With PBE0-D3(BJ)//ωB97X-D3(BJ), we obtain for the gas-phase ion-pair formation e⁻ + SnMe(OMe) → SnMe⁺ + OCH3⁻ + e⁻ (remark: not checked against measurements) a 0 K thermochemical threshold energy of 8.59 eV.
With r²SCAN-D4//ωB97X-D3(BJ), we obtain for the gas-phase ion-pair formation e⁻ + HfCp(NH2)3 → Hf(NH2)3⁺ + Cp⁻ + e⁻ (remark: not checked against measurements) a 0 K thermochemical threshold energy of 8.26 eV.